{"formula": "YV2Pd9 intermetallic", "sg": "P4/mmm, no. 123", "case": "point defect Au_Pd (site 2 of 4), 1-in-18 replacement", "xc": "DFT-r2SCAN", "a [Å]": 3.951, "lattice parameter c [Å]": 11.94, "average nearest-neighbor distance at the 12-coordinate dopant site [Å]": 2.797, "ΔV_atom/V_atom [%]": 0.779}
{"formula": "Nb3Mo5 intermetallic", "sg": "Im-3m, no. 229", "case": "point defect Sn_Nb, 1-in-12 replacement", "xc": "DFT-PBEsol", "energy of substitution [eV]": 1.22}
{"formula": "Ti2WRh intermetallic", "sg": "P4/mmm, no. 123", "case": "(110)-oriented surface, thickness t = 8.7 Å", "xc": "DFT-HSE06", "WF [eV]": 4.45}
{"formula": "2H-BaNiO3", "sg": "P63/mmc, no. 194", "xc": "DFT-HSE06", "polycrystalline shear modulus in the Voigt-Reuss-Hill approximation [GPa]": 24.67, "Young's modulus (Voigt–Reuss–Hill average) [GPa]": 68.20, "single-crystal elastic constant C11 [GPa]": 167.0, "single-crystal elastic constant C12 [GPa]": 64.46, "single-crystal elastic constant C13 [GPa]": 33.09, "single-crystal elastic constant C33 [GPa]": 286.2}